optB88-vdW run on SrMg2InSn [I4mm] (remark: doubtful: it includes the strain energy of another functional's geometry) finished: formation energy = -0.40 eV/atom
DFT (r2SCAN) run on triclinic Br4CaCl2Li2Mg [P1, no. 1] finished: volume = 24.8 Å³/atom
AM05 run on tetragonal MgRuSc2 [P4/mmm, no. 123], at 1.5 GPa finished: density of states within about 0.2 eV of the Fermi level = 0.547 states/eV per atom, mean Fermi velocity = 3.294 10⁵ m/s
PET-OMat-S (machine-learned potential) run on CdZnTe2 [Pmc21] finished: formation energy = -0.46 eV/atom
DFT (PBEsol) run on tetragonal Ga2STe2 [I4_1md, no. 109] finished: formation energy = -0.33 eV/atom
PET-OMat-S+D3(BJ) (machine-learned potential) run on tetragonal ordered CsO4I0.5Br0.5 [I-4m2, no. 119], +1.5% biaxial strain in the (001) plane finished: volume = 22.0 Å³/atom
MACE-MPA-0 (machine-learned potential) run on tetragonal ordered Sn0.6Si0.4 [I4_1/amd, no. 141] (remark: without LO-TO splitting) finished: highest zone-center phonon frequency = 323 cm-1
DFT (PBEsol) run on tetragonal AgCoMg2 [P4/mmm, no. 123], on the lattice of Mg2PtAg finished: density of states within about 0.2 eV of the Fermi level = 0.853 states/eV per atom, spin polarisation near the Fermi level = -42.41 %, largest spin moment on one atom = 0.270 μB
DFT (r2SCAN) run on trigonal ordered Ba0.5Sr0.5CaOTe [P3m1, no. 156] finished: lowest optical phonon at the zone centre (negative if imaginary) = 47.78 cm⁻¹
DFT (r2SCAN) run on CuCd2GaSe4 [I-4], -3.6% biaxial strain in the (110) plane (remark: without LO-TO splitting) finished: highest zone-center phonon frequency = 254 cm-1
DFT (r2SCAN) run on trigonal Ge7Si3Sn2 [P3m1, no. 156] finished: lattice constant a = 4.060 Å, lattice constant c = 20.16 Å, density = 4.790 g/cm³, mean distance to the nearest neighbour = 2.455 Å
GFN1-xTB (tight binding) run on rhombohedral ordered Sn0.125Si0.875 [R3, no. 146] finished: volume = 20.5 Å³/atom